DFT results

Compound	Symmetry	System	Method	Lowest plasmon energy ħω_p from DMFT (highest-conductivity or averaged polarization) [eV]
Mg2MoN3	Cmcm	double counting: following, bands: r2scan, kelvin: 600, wavelength: 633	r2SCAN+DMFT at 600 K with no U on the anions, paramagnetic	1.52
Mg4Ni6Ge2AsO16	R3m	double counting: following, bands: r2scan, kelvin: 600, wavelength: 5000	r2SCAN+DMFT at 600 K with no U on the anions, paramagnetic	1.17